Computed values

According to r2SCAN+rVV10, ReO6As in P-1, No. 2 has a shear modulus of 29 GPa and an E of 68 GPa.
According to r2SCAN+rVV10, Pt17PdS36 in P2/m, No. 10 has a shear modulus of 35 GPa and an E of 85 GPa.
According to DFT-HSE06, AgZn14Hf13O42 in P1 (remark: the magnetic order is undecided) has a largest site-resolved magnetic moment of 0.32 Bohr magnetons and a magnetization of 0.01 T.
According to r2SCAN+rVV10, Ga2Li5SbSe8 in P-42m, No. 111 has a magnetic moment of 0.00 μB/atom.
At the DFT-r2SCAN level, a (210)-oriented surface of KDP (KH2PO4) in Fdd2, No. 43 shows a surface energy γ of 0.35 J/m2.
At the r2SCAN+rVV10 level, TaAgCs2Te4 in Fddd, No. 70 shows a ΔHf of -0.78 eV atom⁻¹.
At the DFT-r2SCAN level, Nd3WO9B in P6_3, No. 173 shows a ΔHf of -3.27 eV atom⁻¹.
According to r2SCAN+rVV10, the (331) surface of Y2Pd2O7 in Fd-3m (remark: may be polar) has a surface energy γ of 2.00 J/m2.